Simulation summary

Within DFT-HSE06, a neutral Ag-on-Sn antisite (site 1 of 2) in Ag2Sn3Se8 (space group C2/m) (26-atom cell, from the pure elements) (remark: doubtful: it includes the strain energy of another functional's geometry) is found to have a ΔEf of 0.7 eV.